DFT results

trigonal hafnium platinum nitride Hf2Pt2N (space group P-3m1, no. 164) by r2SCAN meta-GGA → volume per atom 15.8 A^3/atom